First-principles data

Calculations on Pd₃CoGe₄ (No. 6) with DFT (r2SCAN) yield a Pd 4d orbital occupancy per atom of 9.2, a band center ε_4d − E_F of occupied Pd states of -4.04 eV, a Co 3d orbital occupancy per atom of 8.0, a band center ε_3d − E_F of occupied Co states of -2.05 eV, a Ge 4s orbital occupancy per atom of 1.5 and a band center ε_4s − E_F of occupied Ge states of -8.99 eV.

Calculations on CuBaF₄ (No. 140) with r2SCAN+U yield a Ba 5p orbital occupancy per atom of 5.9, a band center ε_5p − E_VBM of occupied Ba states of -9.06 eV, a Cu 3d orbital occupancy per atom of 9.1, a band center ε_3d − E_VBM of occupied Cu states of -2.43 eV, a F 2p orbital occupancy per atom of 5.8 and a band center ε_2p − E_VBM of occupied F states of -2.08 eV.